DFT results

r2SCAN molecular dynamics gives the recoil ejection of HfF3 from the surface of rearranged form of fluorinated monoclinic HfO2(-111), with F, then modified (O replaced by 2 F: 0.8 per nm²) (kick along the outward normal to the group HfF3 as a whole, which has 3 Hf-F bonds to the surface and whose Hf lies 1.07 Å below the highest atom, 1.31 nm² cell at 0 K, one trajectory after a recoil of 9.752 eV) (remark: may be off, as the trajectory didn't conserve energy well) a kinetic energy of the HfF<sub>3</sub> centre-of-mass motion normal to the surface after 20.04 fs of 8.56 eV, a kinetic energy of the HfF<sub>3</sub> centre-of-mass motion normal to the surface after 38.04 fs of 7.07 eV, a kinetic energy of the HfF<sub>3</sub> centre-of-mass motion normal to the surface after 62.04 fs of 5.63 eV, a kinetic energy of the HfF<sub>3</sub> centre-of-mass motion normal to the surface after 86.04 fs of 4.81 eV, a kinetic energy of the HfF<sub>3</sub> centre-of-mass motion normal to the surface after 110.04 fs of 4.30 eV and a kinetic energy of the HfF<sub>3</sub> centre-of-mass motion normal to the surface after 137.04 fs of 3.91 eV.
transition-state theory on RPBE with r2SCAN+rVV10's prefactor predicts that a rhodium adatom on molybdenum (211) (remark: the same calculation in r2SCAN+rVV10 missed its lab check on barriers) has a site-to-site jump frequency per path along the easiest direction at 25 °C of 550000 s⁻¹, a site-to-site jump frequency per path along the easiest direction at 100 °C of 1.1e+07 s⁻¹, a site-to-site jump frequency per path along the easiest direction at 250 °C of 3.6e+08 s⁻¹ and a site-to-site jump frequency per path along the easiest direction at 400 °C of 2.5e+09 s⁻¹.
r2SCAN+rVV10 predicts that an O atom (in C6H15O6Si; bonded to H and O; accepting an H bond from O, donating an H bond to O) of the adsorbed product of the step O-Si(OEt)3* + O3 → O-Si(OEt)2(OCHMe-OOOH)* (earlier: Si(OEt)4 binds at O-H and loses OEt as EtOH) on α-cristobalite SiO2(101) with 4.9 single silanols per nm² (coverage 0.61 per nm²) (remark: the product may have lower forms) has an O-H bond distance of 0.98 Å, a bond length d(O-O) of 1.41 Å, a H···acceptor distance of the hydrogen bond accepted from O of 1.80 Å, a d(H···O) of the donated H-bond of 2.10 Å and a vertical distance above the highest heavy atom of the adsorbate-free surface of 1.8 Å.
r2SCAN meta-GGA gives an O atom (bonded to 2 Ga and 2 Zn; 2.91 Å from the defect) at an O vacancy holding one H (charge +1; as H on metal; the missing O was bonded to 1 Ga and 2 Zn; nearest metals Ga at 1.8 Å, Zn at 1.9 Å, Zn at 2.4 Å, Zn at 3.3 Å and Zn at 3.6 Å) in amorphous Ga-Zn oxide (Ga:Zn = 1:5) (remark: not checked against measurements; a learned potential made the glass; without the cell's charged background, about 0.2 eV higher per unit of positive charge; with the core hole its sign may differ) an initial-state chemical shift of the O 1s binding energy from its mean in the defect-free film of 0.87 eV and an initial-state O 1s core-level binding energy shift relative to the same atom in the defect-free structure of 0.10 eV.
rev-vdW-DF2//r2SCAN+rVV10 gives the removal of one surface atom as SiCl(g) on Cl-for-OH exchanged Si(111) (0.9 per nm²) starting from one OH on every top Si (1.15 nm² cell) (remark: not checked against measurements; an upper bound) a removal energy at the easiest site found, with any ligands taken from the surface of 5.70 eV.
harmonic transition-state theory on RPBE//rev-vdW-DF2 predicts that the reaction cyclo[CCCHCHCH]* → CCHCHCHC* on Ir(100) has a log10 of the forward rate constant in s⁻¹ at 200 °C of 6.9, a log10 of the forward rate constant in s⁻¹ at 300 °C of 8.2, a log10 of the forward rate constant in s⁻¹ at 400 °C of 9.1 and a log10(k<sub>rev</sub>/s⁻¹) at 300 °C of 5.5.
PBEsol on HSE06 geometries predicts that Nb on a lattice site (Nb<sub>C</sub>) in diamond (carbon) (charge 0, spin 1/2, about D2d symmetry) has a summed spin population Σρ(C) of 0.38 electrons and a summed spin population Σρ(Nb) of 0.62 electrons.
rev-vdW-DF2 gives the reaction Ta(CH3C(CH2)(CH3)N)(N(CH3)2)3* → Ta(N(CH3)2)3* + CH3C(CH2)(CH3)N* on N-terminated ε-TaN(10-11) a Ta-N separation at the saddle point for the dissociating bond of 2.69 Å, a transition-state imaginary-mode wavenumber with immobile slab atoms, sign dropped of 105 cm-1, a net Bader charge of the adsorbate at the transition state of -0.70 e and a zero-point energy correction to the forward activation energy of -0.06 eV.
r2SCAN meta-GGA gives Ni at the Hf position (Ni<sub>Hf</sub>) in tetragonal HfSiO<sub>4</sub> (hafnium(IV) silicate) in #141 (net spin 3 μB at charge +1 and 2 μB at charge 0) (remark: the spin is unsure; from an extrapolated curve; such barriers missed their lab check, and real ones can be far lower) a classical thermal barrier for hole capture from the 1D configuration-coordinate model, starting charge state 0 of 0.00 eV and a Marcus barrier for valence-band hole capture by the 0 charge state of 0.01 eV.
r2SCAN+rVV10 gives a free-standing (001) slab of monoclinic (P21/c) HfO<sub>2</sub> with 6 cation layers (2×1 cell, bare, doped with 1 Zr for Hf per 53 Å² cell, dopants in the middle layers) (remark: not checked against measurements; the k-mesh can miss a band edge) a mean IE of the two faces of 7.39 eV, an electron affinity referenced to the mean vacuum level of the two surfaces of 3.23 eV and a computed energy band gap (counting any surface states) of 4.17 eV.
DFT-LDA predicts that HfO<sub>2</sub> in the tetragonal P42/nmc phase with 6.25% tin substitution on the cation sublattice (clamped to the polar phase's (001) plane at -2% biaxial strain, in its own lowest orientation, one quasi-random Hf30Sn2O64 cell) (remark: the same calculation in r2SCAN+rVV10 missed its lab check; the tetragonal cell is distorted, and is tetragonal only on average) has a ΔE relative to the polar Pca2_1 film of 57.4 meV per formula unit.
r2SCAN meta-GGA predicts that a Zn atom (bonded to 4 O; 2.94 Å from the defect) at an O vacancy holding two H (charge 0; as two H on metals; the missing O was bonded to 1 In, 1 Ga and 1 Zn; nearest metals Zn at 2.1 Å, Ga at 2.2 Å, In at 2.6 Å, Ga at 2.8 Å and Zn at 3.1 Å) in amorphous In-Ga-Zn oxide (In:Ga:Zn = 1:4:1) (remark: such values missed their lab check; a learned potential made the glass) has a ⁶⁷Zn quadrupole coupling constant (C_Q) of 9.5 MHz and an EFG tensor asymmetry of 0.88.
ωB97X-D3(BJ) gives the product complex of the gas-phase ligand exchange Pt(MeCp)(CH3)3 + SiCl4 → Pt(MeCp)(CH3)2Cl + SiCl3CH3 (singlet) a d(Si–C) for the bond formed by the reaction of 1.83 Å and a Si-C Mayer bond order (bond formed by the reaction) of 1.20.
r2SCAN+rVV10 gives a single Co adatom on monolayer WSe2 under 3% of biaxial tension (remark: this method missed its lab check on metal adatoms; the adatom is metastable, as it's lower once it enters or rearranges the surface) an E<sub>ad</sub>, free-atom reference (negative for exothermic adsorption) of -1.877 eV.
r2SCAN+rVV10 gives a gain peak (mostly the antisymmetric deformation of CH3 bonded to C) in the infrared difference spectrum (after less before, reacting groups only, field normal to the surface, 20 cm-1 line width) of the step N-H* + Ru(EtCp)(dmpd) → N-Ru(EtCp)* + Hdmpd (dmpd = 2,4-dimethylpentadienyl) on β-Si<sub>3</sub>N<sub>4</sub>(0001) with 6.0 NH<sub>2</sub>/nm² and 6.0 NH/nm² (1.5 nm² cell) (remark: such values missed their lab check in r2SCAN+rVV10; the product may have lower forms) a harmonic frequency of 1474 cm-1.
r2SCAN meta-GGA gives Sb at the Ga position (Sb<sub>Ga</sub>) in β-gallium sesquioxide in #12 (on the Ga site with 6 O neighbours at a mean 2.00 Å, net spin 0 μB at charge +2 and 1 μB at charge +1) (remark: one charge is never the lowest (negative U)) a mass-weighted displacement ΔQ between charge states +2 and +1 of 1.71 amu^½ Å and a maximum ionic displacement between the +2 and +1 charge states of 0.13 Å.
PBEsol on r2SCAN geometries predicts that vacancy-mediated migration of Sc in cubic RhAl (rhodium aluminide) in #221 (on Rh's site, paired with a vacancy of Rh, rich limits set by the pure elements or spontaneous vacancies, ignoring other compounds) (remark: the same calculation in r2SCAN missed its lab check; may not be converged with the cell's size; an upper bound; diffusion in real samples may be far faster) has a Rh-rich activation energy for diffusion via equilibrium vacancies of 5.42 eV and an Al-rich activation energy for diffusion via equilibrium vacancies of 3.49 eV.
HSE06 on r2SCAN+rVV10 geometries predicts that monoclinic (P21/c) ZrO2 (clamped to the polar phase's (011) plane at +2% biaxial strain, in its own lowest orientation) (remark: not checked against measurements) has a computed energy band gap of 5.52 eV.
r2SCAN meta-GGA predicts that an O atom (bonded to 2 In, 1 Ga and 1 Zn; 2.99 Å from the defect) at an O vacancy with one H 4.0 Å away (charge -1; as H on metal; the missing O was bonded to 1 In, 1 Ga and 1 Zn; the metals nearest to the vacant site are Ga at 1.4 Å, In at 1.7 Å, Zn at 2.2 Å, Zn at 3.3 Å and In at 3.5 Å) in amorphous InGaZnO<sub>4</sub> (remark: not checked against measurements; a learned potential made the glass; metals trap two of the electrons, and in HSE06 such forms are almost never as stable as charge +1; without the cell's charged background, about 0.2 eV higher per unit of positive charge; with the core hole its sign may differ) has an initial-state chemical shift of the O 1s binding energy from its mean in the defect-free film of 0.27 eV and an initial-state O 1s core-level binding energy shift relative to the same atom in the defect-free structure of 0.08 eV.
PBEsol on HSE06 geometries predicts that Ca at the Al position complexed with Y at the Al position (Ca<sub>Al</sub>–Y<sub>Al</sub>) in α-aluminum(III) oxide in #167 (charge 0, spin 1/2, about C1 symmetry, nucleus: Al with 6 O at 1.81 to 1.98 Å, 1.96 Å from the atom with the most spin) has an atomic spin population (Voronoi partitioning) of -0.005 electrons.
r2SCAN ΔSCF on r2SCAN+rVV10 geometries gives a Cl atom (in Cl3Zr; bonded to Zr; one of 3 alike) of the adsorbed product of the step O-H* + ZrCl4 → O-ZrCl3* + HCl on OH/H-terminated Ge(100)-(2×1) (one of each per dimer, all OH on the same side of the dimer row) (coverage 0.78 per nm²) (remark: not checked against measurements; the product may have lower forms) a Cl 2p3/2 binding energy shift relative to Cl bonded to Zr in gas-phase ZrCl<sub>4</sub> of -3.12 eV, an initial-state contribution to the Cl 2p3/2 core-level shift relative to Cl bonded to Zr in gas-phase ZrCl<sub>4</sub> of -1.42 eV and an electronic relaxation part of the chlorine 2p3/2 XPS shift, referenced to Cl attached to Zr in ZrCl<sub>4</sub> vapour of -1.70 eV.
transition-state theory on HSE06-D3(BJ) on r2SCAN+rVV10 geometries predicts that single Br atom on free-standing 1L h-BN with a four-atom vacancy of one B plus its three first neighbours (remark: not checked against measurements; bonds of the sheet break open; rough, by a factor of ten or more; no tunnelling) has a log10 of the rate constant in s⁻¹ for crossing the barrier through the sheet from the landing site at 25 °C of -11.1 and a log10 of the rate constant in s⁻¹ for crossing the barrier through the sheet from the landing site at 400 °C of 1.6.
r2SCAN meta-GGA predicts that an interstitial Ar atom (Ar<sub>i</sub>) in tetragonal Al1 N2 Ti1 in #141 (most stable site, Ar takes a site of N and pushes that atom out, Ar next to 3 Al and 5 N and 3 Ti, host N displaced off the lattice sites) has a net Bader charge of argon of -0.29 e and an argon atomic volume V from Bader partitioning of 13.3 Å³.
harmonic transition-state theory on RPBE//rev-vdW-DF2 gives the surface step Ni(CH<sub>2</sub>CHCH<sub>2</sub>)<sub>2</sub>* → Ni(CH<sub>2</sub>CHCH<sub>2</sub>)(CH<sub>2</sub>CHCH)* + H* on the Ni termination of δ-Ni<sub>2</sub>Si(100) (cell axes b < a < c) covered beforehand with 2.9 N(CH<sub>3</sub>)<sub>2</sub> per nm² (1.05 nm² cell) (remark: the layer rearranges into a higher form than its reference, and a lower one may exist; an adsorbed state may be short-lived; may be too fast, as any rise to the separated fragments isn't counted; the reactant is unbound in this method, so this means little) a log10 of the forward rate constant in s⁻¹ at 200 °C of 4.2, a log10 of the forward rate constant in s⁻¹ at 300 °C of 5.7 and a log10 of the forward rate constant in s⁻¹ at 400 °C of 6.7.